{"formula": "RuRh4Pt7", "sg": "P-3m1", "case": "Pd_Rh (site 1 of 2), dopant: Pd, 25%", "xc": "r2SCAN", "lattice constant a [Å]": 2.750, "lattice constant c [Å]": 26.96, "mean distance from the doped site to its 12 nearest neighbours [Å]": 2.772, "change in volume per atom [%]": 0.602}
{"formula": "Pt7Cu4", "sg": "P-1", "xc": "r2SCAN", "lattice constant a [Å]": 4.673, "lattice constant b [Å]": 4.717, "lattice constant c [Å]": 7.167, "density [g/cm³]": 17.37, "mean distance to the nearest neighbour [Å]": 2.678, "shortest distance between two atoms [Å]": 2.659}
{"formula": "Ca2Ag4Al5", "sg": "Fmmm", "xc": "r2SCAN", "lattice constant a [Å]": 5.468, "lattice constant b [Å]": 9.456, "lattice constant c [Å]": 17.24}
{"formula": "V6Fe7", "sg": "R-3m", "xc": "r2SCAN", "remark": "doubtful", "lattice constant a [Å]": 4.674, "lattice constant c [Å]": 25.26, "density [g/cm³]": 7.260, "mean distance to the nearest neighbour [Å]": 2.412, "shortest distance between two atoms [Å]": 2.272}
{"formula": "IrAl6Si2", "sg": "P31m", "case": "Pt substituting for Ir, 1 in 6", "xc": "r2SCAN", "lattice constant a [Å]": 6.640, "lattice constant c [Å]": 3.765, "mean distance from the doped site to its 9 nearest neighbours [Å]": 2.577, "change in volume per atom [%]": 0.103}
{"formula": "Nb3MoN4", "sg": "P-6m2", "case": "C_N (next to 6 Nb), 1 of 16 replaced", "xc": "r2SCAN", "lattice constant a [Å]": 2.957, "lattice constant c [Å]": 11.11, "mean distance from the doped site to its 6 nearest neighbours [Å]": 2.194, "change in volume per atom [%]": 0.189}
{"formula": "Ir2Rh", "sg": "I4_1/amd", "xc": "r2SCAN", "lattice constant a [Å]": 3.829, "lattice constant c [Å]": 22.96, "density [g/cm³]": 19.23, "mean distance to the nearest neighbour [Å]": 2.691, "shortest distance between two atoms [Å]": 2.688}
{"formula": "YPdBC", "case": "(100) thin film, with a thickness of about 9 Å, orientation given in the ordered crystal's own axes", "xc": "PBEsol", "lattice constant a [Å]": 3.708, "lattice constant b [Å]": 7.712, "mean distance to the nearest neighbour [Å]": 1.880, "height between the outermost atoms [Å]": 7.603}